When the magnesium zinc selenide MgZnSe2 [P3m1] is calculated with r²SCAN+D3(BJ)-ATM, the theoretical widest band gap in the vicinity of the Fermi level is 2.239 eV and the theoretical HOMO-LUMO energy gap ΔE_HL is 2.239 eV.
When Nb4P4Se3S [C2] is calculated with DFT (PBE) (remark: doubtful: it includes the strain energy of another functional's geometry), the ΔH_mix relative to NbPSe (Immm) and NbPS (Immm) is 7.102 meV per atom.
When a (010)-oriented surface of yttrium scandium indium nitride YScInN3 [Imm2] (t_film = 9.4 Å) is calculated with DFT-LDA, the electron affinity is 3.0 eV.
When an As_Si center (next to 1 Ni, 5 Pt and 2 Si) in nickel platinum silicide NiPt3Si4 [Pm] (with 6.25% arsenic) is calculated with r2SCAN meta-GGA, the DOS within ~0.4 eV of E_F is 0.276 states/eV per atom.
We ran r²SCAN+rVV10 on the hafnium titanium carbide Hf2TiC3 [I4/mmm] and found that its theoretical E_gap is 0.0 eV.
We ran HSE06 hybrid DFT on a (100)-oriented surface of Zn5S3SeTe [Imm2] (t_film = 5.9 Å) and found that its theoretical direct gap E_g,dir is 2.474 eV.
When a 2D form of In2SeS [P-3m1] (1-layer-thick film) is calculated with PBEsol+D3 (remark: doubtful), the ionization potential (IP) is 6.1 eV.
We ran DFT (PBE) on a Ni_Li center (6-fold site) in α-trilithium nitride (1 out of 24) (remark: doubtful: it includes the strain energy of another functional's geometry) and found that its substitutional energy is 1.5 eV.
We ran r2SCAN meta-GGA on a sheet of WSSe [R3m] (2 layers) (remark: doubtful) and found that its electron affinity is 3.3 eV.
When a (010) thin film of TaMo intermetallic (≈9-Å-thick layer, film plane {110} in the underlying cubic frame, outermost Ta exchanged for Ti) is calculated with DFT-LDA, the DOS within ~0.2 eV of E_F is 1.200 states/eV per atom.
When the (111) surface of cubic Ag2O [Pn-3m] (10.9 Å film) is calculated with DFT (PBEsol), the ionization potential (IP) is 5.0 eV.
When the indium aluminum oxide InAlO3 [R3c] is calculated with PBE+D3, the theoretical E_gap is 2.3 eV.
We ran r2SCAN meta-GGA on WTiRu2O8 [Cmm2] and found that its DOS within ~0.4 eV of E_F is 0.368 states/eV per atom.
We ran DFT (PBEsol) on Sn substituting for Si (site 2 of 5) in Ti8Si7Ge [C2/m] (1 in 14) and found that its DOS within ~0.4 eV of E_F is 0.601 states/eV per atom.
When a (100)-oriented surface of ferroelectric orthorhombic hafnium dioxide (t_film = 10.5 Å) is calculated with DFT (PBE), the ionization potential (IP) is 7.0 eV.
Experiment gives SiO2 (quartz, P3121) a mean surface energy of 0.78 J/m² (powder). We ran rigid-ion Morse (force field) on a (0001)-oriented surface of α-quartz silicon(IV) oxide (t_film = 9.2 Å) and found that its surface energy σ is 2.6 J/m^2.